Computed values

rhombohedral In<sub>3</sub>Ga<sub>4</sub>P<sub>6</sub>As (R3m), -1.5% biaxial strain in the (0001) plane by DFT-PBEsol => lowest q = 0 optical phonon frequency ν<sub>opt</sub> (minus sign if imaginary) 33.59 1/cm
InAl6Sb7 (R3m) by HSE03 => theoretical minimum direct band gap 1.352 eV
WC-type NbN (P-6m2), +3.6% shear strain between [11-20] and [0001] by DFT (LDA) => lowest q = 0 optical phonon frequency ν<sub>opt</sub> (minus sign if imaginary) 495.2 1/cm
Cr2TiNbHf2N6 (C2) by DFT (LDA) => magnetic moment 0.32 μ_B/atom
La2CN2O2 (P-3m1), on the lattice of Y2CN2O2 by HSE06+BSE (remark: doubtful) => ground-state direct-exciton binding energy 0.657 eV, RI at 589 nm (incl. excitons) 2.169
Hg3Zn2Te5 (Imm2) by DFT-PBEsol => B<sub>0</sub> 45 GPa
tetragonal InGa<sub>4</sub>P<sub>3</sub>As<sub>2</sub> (I-4m2) by PET-MAD-S 1.6 (machine-learned potential) => B<sub>0</sub> 70 GPa
tetragonal ScTiRh (P4/nmm), on the lattice of ScTiCu by DFT (LDA) => average DOS within approximately ±0.2 eV of the Fermi level 1.125 states/eV per atom
tetragonal PtAu<sub>2</sub>Al (I4/mcm) by DFT-r2SCAN => volume 16.0 Å^3/atom
Cs3RbAs4H4 (P1) by TASK => theoretical minimum direct band gap 2.072 eV
tetragonal CaTiAu<sub>2</sub>Ge (I-4m2) by PET-OMat-S (machine-learned potential) => B<sub>0</sub> 87 GPa
hexagonal NiO<sub>2</sub> (nickel dioxide) (P6<sub>3</sub>mc), -0.75% biaxial strain in the (0001) plane by rVV10 (remark: doubtful: it relaxed to a cell whose proportions differ from the given one's by over 8%) => total energy per atom referenced to zero strain 1.426 meV/atom, average in-plane stress (tensile positive) -3.058 GPa